Computed values

MgRuGa, slab cut parallel to the (110) plane, about 14 Å thick
functional: SG4
electron work function: 4.14 eV

monoclinic Pt₇Sn₃ (space group C2/m, No. 12), (100) facet, 22.8 Å film
functional: DFT-PBEsol
electron work function: 4.51 eV

tetragonal SrRhGa₃ (space group I4mm, No. 107), (100) facet, 6.5 Å film
functional: rev-vdW-DF2
electron work function: 3.77 eV

tetragonal Mg₂Zr₂Ti (space group I4/mmm, No. 139), (110) facet, 8.5 Å film
functional: DFT-PBEsol
electron work function: 3.57 eV